DFT results

Formula, System, Theory, Remark, v_L along c at constant D [km s⁻¹]
wurtzite ZnO with Ca on 25% of the cation sites, "(0001) film at -2% biaxial strain, one quasi-random Zn36Ca12O48 cell", r²SCAN, not checked against measurements, 6.23
wurtzite Al0.67Sc0.33N with Mg on 2.08% of the cation sites and Si on 2.08% of the cation sites, "stress-free, one quasi-random Al30Sc16SiMgN48 cell", PBEsol, -, 8.47